dissociation of adsorbed CCO into adsorbed C2 and O on O-precovered Mo(321) (18.9 O atoms per nm²), 1.11 nm² cell | harmonic transition-state theory on optB88-vdW//rev-vdW-DF2 (remark: the same calculation in rev-vdW-DF2 missed its lab check on clean surfaces' barriers; the surface itself rearranges; the layer rearranges into a higher form than its reference, and a lower one may exist; an adsorbed state may be short-lived; the layer has a lower arrangement that the search missed; the barrier may be too high, as the path starts above the reactants' lowest state; counts from the reactant's rearranged layer; the top may be too high, as its layer is in a higher form than the reactant's; may include a further rebuilding of the surface) | log10 of the backward rate constant in s⁻¹ (300 °C, per site at unit coverages) -10.3
HfO2 [Pca21], Sc on Hf's site, charge +1, spin 1, about C1 symmetry, nucleus: Hf with 7 O at 2.09 to 2.22 Å, 2.14 Å from the atom with the most spin | DD-PBE0 on HSE06 geometries (remark: a lower, rearranged state exists; the electron may be partly the host's own) | net spin on the atom (in its Voronoi cell) -0.013 electrons
α-quartz SiO2 [No. 154], C_Si–K_i pair, in its lowest form at each charge | HSE06 (remark: depends on the cell's size; not checked against measurements) | pressure coefficient of the transition level's height above the valence band (+1/0) 286 meV/GPa | pressure coefficient of the transition level's depth below the conduction band (+1/0) -181 meV/GPa
the gas-phase dissociative ionization e⁻ + Zr(GeH3)(NMe2)3 → Zr(NMe2)3 + GeH3⁺ + 2 e⁻ | r²SCAN-D4//ωB97X-D3(BJ) (remark: not checked against measurements) | thermochemical threshold energy at 0 K 10.95 eV
Ru_3 adsorbed on Si(100)-(2×1) with every dimer terminated as OH–Si–Si–H and all OH ends on the same side of the row, lowest form found, including any reaction with the surface | rev-vdW-DF2 (remark: the same calculation in r2SCAN+rVV10 missed its lab check; may include a change of the surface itself; an atom lies within the surface; the lowest form lies wholly beneath the top layer; it reacts with the surface, and a lower structure may well be missing) | binding energy per atom against isolated adatoms (positive if bound) 0.35 eV | energy per atom relative to the bulk metal 0.64 eV | binding energy per atom against free atoms (positive if bound) 6.52 eV
bare β-Si3N4(0001), Ta atom (bonded to 5 N, and to N of the surface) of intact adsorbed Ta(NMe2)5, coverage 0.67 per nm² | r²SCAN ΔSCF on r²SCAN+rVV10 geometries (remark: not checked against measurements; the surface is metastable, as it has a lower form; at best metastable, as a reacted form is lower; less sure, as electrons probably drifted into a level that the hole pulls down; less sure for a transition metal in a compound) | core-level Ta 4f7/2 binding-energy shift (relative to Ta bonded to 5 N in gaseous Ta(NMe2)5) 2.04 eV | final-state (screening) part of the Ta 4f7/2 shift (relative to Ta bonded to 5 N in gaseous Ta(NMe2)5) -1.16 eV
reaction Ir(cod)(Cp)* → Ir(Cp)* + cod* on Ir(211), cod: 1,5-cyclooctadiene | rev-vdW-DF2 (remark: this method missed its lab check; an adsorbate's ring lies on the surface, and has nearly left its metal; the barrier may be far too high, as the path may not begin at the reactant's lowest pose; only an estimate, as no saddle converged) | activation barrier from the adsorbed reactant 4.82 eV
cubic HfC [No. 225], point defect Sn_Hf, rich limits set by the pure elements or spontaneous vacancies, ignoring other compounds | PBEsol on r²SCAN geometries (remark: not checked against measurements) | solution energy (Hf-rich, Sn from bulk Sn) 5.27 eV | solution energy (C-rich, Sn from bulk Sn) 4.05 eV
CH3OH* → CH2OH* + H* on Cp-precovered Ru(0001) (1.3 Cp/nm²), 1.59 nm² cell | harmonic transition-state theory on r²SCAN+rVV10//rev-vdW-DF2 (remark: the same calculation in rev-vdW-DF2 missed its lab check on clean surfaces' barriers) | log10 of the forward rate constant in s⁻¹ (200 °C) 6.3 | log10 of the forward rate constant in s⁻¹ (300 °C) 7.3 | log10 of the forward rate constant in s⁻¹ (400 °C) 8.0 | log10 of the backward rate constant in s⁻¹ (300 °C, per site at unit coverages) 4.1
W on Ga's site with added H near the interface of amorphous Al2O3 on β-Ga2O3(-201), 7.0 Å into the β-Ga2O3 from interface 1 | TASK (remark: one site in one model; shallow levels aren't counted; the passivant doesn't stay bonded at the defect; its depth differs with its charge) | stable charge with the Fermi level at the VBM of β-Ga2O3 4 e | stable charge with the Fermi level at the CBM of β-Ga2O3 0.00 e
4H-SiC, point defect La_Si, 4H polytype, quasi-cubic (k) Si site, neutral, 1 unpaired electron, 1e20 defects/cm³, averaged over directions | PBEsol (partly with r²SCAN force constants) + T-matrix and Boltzmann transport (remark: the same calculation in r2SCAN missed its lab check; leaves out scattering by the defect's spin or reorientation; from a small supercell, whose images affect the defect strongly; the force constants are rough; sensitive to a small gap between the defect's levels) | lattice thermal conductivity at 200 K 141 W/(m K) | lattice thermal conductivity at 400 K 95.0 W/(m K) | lattice thermal conductivity at 600 K 72.8 W/(m K)
beta-Ga2O3, point defect Au_Ga, octahedral Ga site, neutral, 1e20 defects/cm³ | HSE06 (partly with r²SCAN force constants) + T-matrix and Boltzmann transport (remark: the same calculation in r2SCAN missed its lab check) | mean phonon-defect scattering rate (1.5 THz) 3.2 ns⁻¹ | mean phonon-defect scattering rate (2 THz) 14 ns⁻¹ | mean phonon-defect scattering rate (3 THz) 89 ns⁻¹ | mean phonon-defect scattering rate (4 THz) 84 ns⁻¹ | mean phonon-defect scattering rate (6 THz) 73 ns⁻¹